DFT results

Within optB86b-vdW on r2SCAN geometries, Ga migration by the vacancy mechanism in TiSi2 (Cmcm) (on Si's site, paired with a vacancy of Si, axes a < c < b) (remark: the same calculation in r2SCAN missed its lab check) is found to have an activation energy of diffusion at a fixed vacancy concentration of 0.69 eV.